First-principles data

LAK on r2SCAN geometries gives an In atom (bonded to 6 O; 3.84 Å from the defect) at an O vacancy (charge 0; the missing O was bonded to 2 In and 1 Zn; nearest metals In at 1.6 Å, Zn at 1.6 Å, In at 2.1 Å, Zn at 2.9 Å and Zn at 3.2 Å) in a-InZnO (In:Zn = 1:2) (remark: such values missed their lab check, which had only other elements; a learned potential made the glass; the sign means little, as η is near 1) a QCC C_Q for In-115 of 175 MHz.
r2SCAN predicts that a Cd–Cd defect pair (Cd_Ga–Cd_Ga) in GaN (total spin moment of 3 μB in the +1 charge state and 2 μB in the 0 charge state) (remark: the spin is unsure; one charge would lose its carrier to a band; such values missed their lab check) has an E(q = +1, Req of q = 0) − E(q = +1, Req of q = +1) of 0.17 eV, a Huang–Rhys factor for lattice relaxation after the charge-state change 0 → +1, evaluated in charge state +1 of 2.5, an accepting-mode phonon energy ħΩ for charge state +1, along the +1/0 configuration coordinate of 25 meV, an E(q = 0, Req of q = +1) − E(q = 0, Req of q = 0) of 0.17 eV, a Huang–Rhys factor for lattice relaxation after the charge-state change +1 → 0, evaluated in charge state 0 of 2.7 and an accepting-mode phonon energy ħΩ for charge state 0, along the +1/0 configuration coordinate of 28 meV.
ωB97M-V//r2SCAN+rVV10 with a CCSD(T) cluster correction gives the reaction SiH3CH3(g) + H* → SiH2CH3* + H2(g) (exchange with a surface group; the two bonds swap partners) at a surface Ge atom on H-covered Ge(001)-2×1 (2.56 nm² cell) (remark: not checked against measurements) a reactant adsorption energy (negative if bound) of -0.33 eV, a net reaction energy including product desorption, from separated reactants to separated products of -0.34 eV, a reaction energy to the adsorbed product state, referenced to the separated reactants, before desorption of -0.38 eV and a desorption energy E_des (gaseous product) of 0.03 eV.
HISS predicts that an oxygen–hafnium divacancy (V_O–V_Hf) in m-HfO2 (3-fold Hf-coordinated O site, mean distance 2.08 Å, total magnetic moment 1 μB for q = -1 and 0 μB for q = -2) (remark: one charge is never the lowest (negative U); such values missed their lab check) has an E(q = -1, Req of q = -2) − E(q = -1, Req of q = -1) of 1.66 eV, a Huang–Rhys factor for lattice relaxation after the charge-state change -2 → -1, evaluated in charge state -1 of 48, an accepting-mode phonon energy ħΩ for charge state -1, along the -1/-2 configuration coordinate of 31 meV, an E(q = -2, Req of q = -1) − E(q = -2, Req of q = -2) of 1.78 eV, a Huang–Rhys factor for lattice relaxation after the charge-state change -1 → -2, evaluated in charge state -2 of 48 and an accepting-mode phonon energy ħΩ for charge state -2, along the -1/-2 configuration coordinate of 34 meV.